We ran r²SCAN on HSE06 geometries on the complex formed by an oxygen vacancy and a substitutional aluminum impurity at the titanium site in rutile (titania) (charge 0, spin 1/2, about C1 symmetry, nucleus: Ti with 6 O at 1.99 to 2.08 Å, with the most spin) (remark: not checked against measurements) and found that its quadrupole coupling eQVzz/h of ⁴⁷Ti is 20.6 MHz.
When the surface obtained from clean α-Al₂O₃(0001) by exchanging 7.3 O/nm² for 2 Cl apiece (periodic surface cell, 1.37 nm² in area) is calculated with r²SCAN+rVV10 (remark: a rebuilt layer, which a real surface needn't reach), the mean Bader charge (added Cl bonded to 2 Al) is -0.84 e and the mean Cl-Al bond length (added Cl bonded to 2 Al) is 2.314 Å.
When the gas-phase dissociative ionization e⁻ + HfCl4(thf) → HfCl3(thf)⁺ + Cl + 2 e⁻ (thf: tetrahydrofuran) is calculated with PBE0-D3(BJ)//ωB97X-D3(BJ) (remark: not checked against measurements), the thermochemical threshold energy at 0 K is 10.43 eV.
We ran B2GP-PLYP-D3(BJ)//ωB97X-D3(BJ) on the gas-phase dissociative electron attachment e⁻ + MeNHNH2 → NH2NHCH2 + H⁻ (parent molecule: methylhydrazine) (remark: not checked against measurements) and found that its thermochemical threshold energy at 0 K is 3.32 eV.
When Si–N bond cleavage in Si(OH)₃-NHSi(CH₃)₃ (a cluster model of SiCN) by OH⁻ in aqueous solution (microsolvated by 3 extra waters, 1 mol/L etchant, associative route) is calculated with ωB97M-V/SMD//B3LYP-D4 (remark: this method missed its lab check), the electronic energy of the product complex relative to the separated reactants is -115.3 kJ/mol.
We ran DFT (PBEsol) on a single adatom of Cu on Ru(0001) with one quarter of its top-layer sites taken by Mg (remark: the added element's arrangement is assumed) and found that its distance to the nearest Ru atom (at the easiest hop's saddle) is 2.32 Å, its height above the clean surface's outermost atom (at the easiest hop's saddle) is 1.53 Å, its Bader charge (at the easiest hop's saddle) is -0.17 e and its magnitude of its Hirshfeld spin moment (at the easiest hop's saddle) is 0.00 μB.
When the aqueous cleavage of the Si-O bond of Si(OH)3-OPO(OH)2 (a cluster model of phosphosilicate glass) by F⁻ (microsolvated by 3 extra waters, 1 mol/L etchant, associative route) is calculated with DLPNO-CCSD(T)/CBS//B3LYP-D4 plus ωB97M-V/SMD solvation (remark: this method missed its lab check), the Gibbs energy of the reactant complex relative to the separated reactants (25 °C) is -27.4 kJ/mol, the Gibbs energy of the first transition state relative to the separated reactants (Si-F forms and H transfer, 25 °C) is 5.2 kJ/mol, the Gibbs energy of the intermediate relative to the separated reactants (adduct, 25 °C) is -36.9 kJ/mol, the Gibbs energy of the second transition state relative to the separated reactants (Si-O breaks, 25 °C) is -28.4 kJ/mol and the Gibbs energy of the product complex relative to the separated reactants (25 °C) is -45.1 kJ/mol.
We ran r²SCAN + Boltzmann transport with a constant relaxation time on MgAg2Cd (Fm-3m) (r2SCAN structure) (remark: this method missed its lab check on Hall coefficients for a constant mean free path) and found that its ordinary weak-field Hall coefficient at 295 K (negative if electron-like) is 0.196 ×10⁻¹⁰ m³/C.
We ran harmonic transition-state theory on optB88-vdW//rev-vdW-DF2 on the reaction NH* + O* → OH* + N* on Rh(111) (remark: the same calculation in rev-vdW-DF2 missed its lab check on barriers) and found that its log10 of the forward rate constant in s⁻¹ (200 °C, per site at unit coverages) is -2.4, its log10 of the forward rate constant in s⁻¹ (300 °C, per site at unit coverages) is 0.3, its log10 of the forward rate constant in s⁻¹ (400 °C, per site at unit coverages) is 2.3 and its log10 of the backward rate constant in s⁻¹ (300 °C, per site at unit coverages) is 3.2.
When MoO2Cl2 adsorbed on a full inhibitor layer of acetylacetone (enol) (bound by Hacac → C5H7O2* + ½ H2; 3.3 per nm²) on bare Mo(110) (1.54 nm² cell) is calculated with transition-state theory on r²SCAN+rVV10 (remark: not checked against measurements; the adsorbed precursor is ionized, so this holds only at about one per cell; with estimated vibrations), the Arrhenius activation energy of molecular desorption (400 °C) is 0.65 eV, the log10 of the prefactor of molecular desorption in s⁻¹ (400 °C) is 16.4, the log10 of the rate constant of molecular desorption in s⁻¹ (250 °C) is 10.1, the log10 of the rate constant of molecular desorption in s⁻¹ (400 °C) is 11.6 and the log10 of the rate constant of molecular desorption in s⁻¹ (550 °C) is 12.4.
We ran DD-RSH-CAM on a magnesium interstitial in YAG (yttrium aluminum garnet) (Ia3̄d) (remark: a lower state may be missing; a further charge may be stable; this method missed its lab check) and found that its highest stable charge is 2 e and its lowest stable charge is 0.00 e.
When an unsupported 3-cation-layer HfO₂ (101) slab cleaved from the tetragonal P42/nmc phase (hkl in the 3.6 × 3.6 × 5.2 Å cell setting, O → 2 F substitution at a coverage of 4 per 45 Å² on each surface) is calculated with one-shot HSE06 on r²SCAN+rVV10 orbitals and geometries (remark: not checked against measurements; it may have no barrier to the lower form; only metastable; the k-mesh can miss a band edge), the ionisation energy (mean of both faces) is 11.29 eV, the electron affinity (mean of both faces) is 4.56 eV and the theoretical band gap (counting any surface states) is 6.73 eV.
When the gas-phase reaction [SrBr2]2 → 2 SrBr2 is calculated with a collision-limit estimate on r²SCAN-D4//PBE0-D3(BJ) (remark: not checked against measurements), the log10 of an upper bound on the high-pressure rate constant in s⁻¹ (200 °C) is -5.4, the log10 of an upper bound on the high-pressure rate constant in s⁻¹ (300 °C) is -1.1 and the log10 of an upper bound on the high-pressure rate constant in s⁻¹ (400 °C) is 1.9.
We ran r²SCAN + Boltzmann transport with a constant mean free path on RhMoP (Pnma) (DFT-r2SCAN optimised structure, b0 < a0 < c0) (remark: this method missed its lab check; the mean Hall coefficient's sign depends on the scattering that is assumed; so anisotropic that a polycrystal's value can lie far from the mean) and found that its ordinary weak-field Hall coefficient at 295 K (negative if electron-like) (field along a) is 6.33 ×10⁻¹⁰ m³/C, its ordinary weak-field Hall coefficient at 295 K (negative if electron-like) (field along b) is -17.4 ×10⁻¹⁰ m³/C, its ordinary weak-field Hall coefficient at 295 K (negative if electron-like) (field along c) is -5.84 ×10⁻¹⁰ m³/C and its ordinary weak-field Hall coefficient at 295 K (negative if electron-like) (averaged over directions) is -5.64 ×10⁻¹⁰ m³/C.
When the reaction CH* → C* + H* on Al/Co-terminated CoAl(110) is calculated with RPBE//rev-vdW-DF2 (remark: not checked against measurements), the reaction energy (each species adsorbed separately) is 0.16 eV.
When the gas-phase dissociative ionization e⁻ + Hf(SiH3)(OMe)3 → Hf(OMe)3 + SiH3⁺ + 2 e⁻ is calculated with r²SCAN-D4//ωB97X-D3(BJ) (remark: not checked against measurements), the thermochemical threshold energy at 0 K is 11.06 eV.
When a silicon dangling bond with two O back-bonds and one Si back-bond near the SiO₂/Si(001) interface (model no. 2) (0.9 Å into the amorphous SiO2 from interface 1, total charge 0, reaction: Si• + HCl → Si-Cl + H) is calculated with r²SCAN+rVV10 (remark: one path at one site in one model; a route with other bond changes is lower; not checked against measurements), the forward barrier is 0.62 eV and the reverse barrier is 0.41 eV.
We ran DFT-LDA on wurtzite AlN co-doped with Ga (16.7% of cation sites) and Lu (16.7% of cation sites) (zero stress, one Al₃₂Ga₈Lu₈N₄₈ special quasirandom structure (SQS), single-domain) (remark: not checked against measurements) and found that its piezoelectric constant e33 is 1.80 C/m², its piezoelectric constant e31 is -0.66 C/m², its piezoelectric constant e15 is -0.35 C/m² and its piezoelectric constant e31,f of a clamped film is -1.44 C/m².
When a single gas-phase pair of neutral Be and Pb atoms (lowest electronic state found, relative to the separated-atom limit) is calculated with scalar-relativistic LDA (remark: not checked against measurements), the interaction energy (0.15 Å apart) is 9424.5 eV, the interaction energy (0.2 Å apart) is 5248.4 eV, the interaction energy (0.25 Å apart) is 3258.9 eV, the interaction energy (0.3 Å apart) is 2157.4 eV, the interaction energy (0.35 Å apart) is 1477.0 eV and the interaction energy (0.4 Å apart) is 1040.0 eV.
We ran r2SCAN meta-GGA on a Ga atom (with a share of the trapped electrons; neighbours O at 1.84, 1.93 and 1.95 Å; nearest metal Zn at 2.40 Å; 3.74 Å from the defect) at an O vacancy holding one H (charge -1; as H on metal; the missing O was bonded to 1 Ga and 3 Zn; nearest metals Ga at 1.7 Å, Zn at 1.8 Å, Zn at 2.1 Å, Ga at 3.7 Å and In at 3.7 Å) in InGaZnO₄ (amorphous, low density, 4.75 g/cm³) (remark: such values missed their lab check; a learned potential made the glass; it may ionize in a larger cell; metals trap two of the electrons, and in HSE06 such forms are almost never as stable as charge +1) and found that its quadrupole coupling C_Q of ⁷¹Ga is 29.5 MHz and its field-gradient asymmetry η is 0.73.
When the gas-phase reaction AlCpCl2 → AlCl2 + Cp is calculated with a collision-limit estimate on r²SCAN-D4//PBE0-D3(BJ) with Lindemann falloff (remark: not checked against measurements), the log10 of an upper bound on the rate constant in s⁻¹ (300 °C, in 100 Pa of N2) is -9.9.
When a shorted capacitor of wurtzite Al0.67Sc0.33N (0001) between Ti-ended TiN(111) electrodes (8 cation planes thick, ordered alloy with zigzag chains of the rarer cation, at +1% biaxial strain, rock-salt TiN strained to fit the film, abrupt single-domain model) is calculated with HSE06 band edges on the r²SCAN+rVV10 line-up (remark: this method missed its lab check), the electron barrier (interface that the polarization points away from) is 0.94 eV, the electron barrier (interface that the polarization points toward) is 1.98 eV, the hole barrier (interface that the polarization points away from) is 3.22 eV and the hole barrier (interface that the polarization points toward) is 2.18 eV.
When Yb:Hf₀.₅Zr₀.₅O₂ in the antipolar Pbca phase, 6.25 cation% Yb, with compensating V_O on 1.56% of O sites (σ = 0, single SQS configuration, Hf₁₅Zr₁₅Yb₂O₆₃) is calculated with r²SCAN+rVV10, the mean Bader charge of Yb is 2.20 e, the mean Bader charge of Hf is 2.73 e, the mean Bader charge of Zr is 2.69 e and the mean Bader charge of O is -1.36 e.
We ran harmonic transition-state theory on r²SCAN+rVV10//rev-vdW-DF2 on dissociation of adsorbed SiHF₃ into SiHF₂* and F* on Si-terminated t-MoSi₂(112) (tetragonal) (remark: the same calculation in rev-vdW-DF2 missed its lab check on barriers) and found that its log10 of the forward rate constant in s⁻¹ (200 °C) is 3.0, its log10 of the forward rate constant in s⁻¹ (300 °C) is 4.5, its log10 of the forward rate constant in s⁻¹ (400 °C) is 5.5, its log10 of the backward rate constant in s⁻¹ (300 °C, per site at unit coverages) is -2.7 and its log10 of the reaction probability per collision from the gas (300 °C) is -8.6.